Crystal  System  Method  Remark  Eth (thermochemical, 0 K) [eV]
the gas-phase dissociative electron attachment e⁻ + YCl3(thf) → YCl2(thf)⁻ (as loosely held pieces) + Cl  thf: tetrahydrofuran  ωB97M-V//ωB97X-D3(BJ)  not checked against measurements  5.15
gas-phase dissociative electron attachment e⁻ + VCl3(NEt2) → VCl2(NEt2)⁻ + Cl  -  r2SCAN-D4//ωB97X-D3(BJ)  not checked against measurements  2.19
the gas-phase dissociative ionization e⁻ + Nb(NMe2) → Nb + NMe2⁺ (rearranged) + 2 e⁻  -  r2SCAN-D4//ωB97X-D3(BJ)  not checked against measurements  9.33
gas-phase dissociative ionization e⁻ + Pt(MeCp)Me2(NH2) → Pt(MeCp)Me2⁺ + NH2 + 2 e⁻  -  PBE0-D3(BJ)//ωB97X-D3(BJ)  not checked against measurements  8.71
the gas-phase dissociative ionization e⁻ + PMe2(SiMe3) → PMe(SiMe3) + CH3⁺ + 2 e⁻  -  PBE0-D3(BJ)//ωB97X-D3(BJ)  not checked against measurements  12.96
gas-phase dissociative ionization e⁻ + Ir(NMe2)2 → Ir(NMe2) + NMe2⁺ (rearranged) + 2 e⁻  -  r2SCAN-D4//ωB97X-D3(BJ)  not checked against measurements  9.42
the gas-phase dissociative ionization e⁻ + Zr(tBu)(OMe)3 → Zr(OMe)3⁺ + tBu + 2 e⁻  -  ωB97M-V//ωB97X-D3(BJ)  not checked against measurements  8.48
gas-phase ion-pair formation e⁻ + CrCp(CO)2(NO) → CrCp(CO)2⁺ + NO⁻ + e⁻  -  B2GP-PLYP-D3(BJ)//ωB97X-D3(BJ)  not checked against measurements; the double hybrid and the other functionals disagree  10.79
gas-phase ion-pair formation e⁻ + MoCl3(NMe2) → MoCl3⁻ + NMe2⁺ (rearranged) + e⁻  -  PBE0-D3(BJ)//ωB97X-D3(BJ)  not checked against measurements  6.30
gas-phase dissociative electron attachment e⁻ + MnCp(CO)(PH3) → MnCp(PH3)⁻ (as loosely held pieces) + CO  -  ωB97M-V//ωB97X-D3(BJ)  not checked against measurements; a ground state's spin is unsure  0.30
the gas-phase dissociative electron attachment e⁻ + CrO2(OEt)2 → CrO2(OEt) + OEt⁻  -  r2SCAN-D4//ωB97X-D3(BJ)  not checked against measurements; the double hybrid and the other functionals disagree  1.82
gas-phase dissociative electron attachment e⁻ + HfCp(NH2)2 → HfCp(NH2)⁻ + NH2  -  CCSD(T)//ωB97X-D3(BJ)  not checked against measurements  3.96
the gas-phase dissociative electron attachment e⁻ + ScCl2(NMe2) → ScCl(NMe2) + Cl⁻  -  ωB97M-V//ωB97X-D3(BJ)  not checked against measurements  1.80
the gas-phase dissociative ionization e⁻ + Zr(OMe)4(SMe2) → Zr(OMe)3(SMe2) + OCH3⁺ (rearranged) + 2 e⁻  -  ωB97M-V//ωB97X-D3(BJ)  not checked against measurements  11.99
the gas-phase ion-pair formation e⁻ + Hf(NHMe)(NMe2)3 → Hf(NMe2)3⁺ + NHMe⁻ + e⁻  -  PBE0-D3(BJ)//ωB97X-D3(BJ)  not checked against measurements  9.12
gas-phase ion-pair formation e⁻ + Si(NMe2)(OMe)3 → Si(OMe)3⁻ + NMe2⁺ (rearranged) + e⁻  -  r2SCAN-D4//ωB97X-D3(BJ)  not checked against measurements  8.76